ordered SiTe0.5S1.5 (C2) / r2SCAN / computed bandgap energy: 2.52 eV
K2NaFeF6 (Fm-3m) / r2SCAN / computed bandgap energy: 2.85 eV